Simulation summary

AuAg2Sn (P4/mmm), In incorporated on the Sn sublattice (In_Sn), 1 in 8
functional: PET-MAD-S 1.6 (machine-learned potential)
substitution energy E_sub: -0.37 eV